## CaMnSO2 [P4/mmm], at 2 GPa
DFT-LDA results
density of states within about 0.4 eV of the Fermi level: 0.306 states/eV per atom
largest spin moment on one atom: 2.160 μB

## HfSi [Cmcm]
GGA-PBE results
density of states within about 0.4 eV of the Fermi level: 0.362 states/eV per atom

## V3HfO8 [C2/m]
DFT-LDA results
density of states within about 0.4 eV of the Fermi level: 0.581 states/eV per atom
spin polarisation near the Fermi level: 78.53 %
largest spin moment on one atom: 0.897 μB

## Zr2CN [P4/mmm]
MS2 results
density of states within about 0.4 eV of the Fermi level: 0.249 states/eV per atom

## NbV2TiO8 [Cmm2]
GGA-PBE results
density of states within about 0.4 eV of the Fermi level: 0.374 states/eV per atom
spin polarisation near the Fermi level: 88.02 %
largest spin moment on one atom: 1.071 μB

## SnSi5 [P-3m1]
GGA-PBEsol results
density of states within about 0.4 eV of the Fermi level: 0.104 states/eV per atom

## NbSSe [P-6m2], +0.75% equibiaxial strain in (0001)
PBE+D3(BJ) results
remark: doubtful
density of states within about 0.4 eV of the Fermi level: 0.695 states/eV per atom

## AlNb4C3 MAX phase
GGA-PBEsol results
density of states within about 0.4 eV of the Fermi level: 0.288 states/eV per atom

## Mo3ZrCr4N8 [Cm]
r²SCAN results
density of states within about 0.4 eV of the Fermi level: 0.515 states/eV per atom

## Cr2As [P4/nmm]
GGA-PBE results
density of states within about 0.4 eV of the Fermi level: 0.894 states/eV per atom
largest spin moment on one atom: 1.232 μB
experimental value: ordered moment 1.34 μB (Cu2Sb type, for Cr, site M(II))

## Ga2Ni9Nb [P4/mmm], +1% equibiaxial strain in (001)
PW91 results
remark: doubtful: the average over energy may be far from the value at the Fermi level itself, and can even change the other way
density of states within about 0.4 eV of the Fermi level: 0.548 states/eV per atom

## VTi3Si8 [Amm2]
BLYP results
density of states within about 0.4 eV of the Fermi level: 0.427 states/eV per atom